DFT results

1. HfZr5AlAs2 (Amm2): LAK (remark: doubtful: it includes the strain energy of another functional's geometry) E_mix (ref. Zr6AlAs2 and Hf6AlAs2, both P-62m) 19.45 meV per atom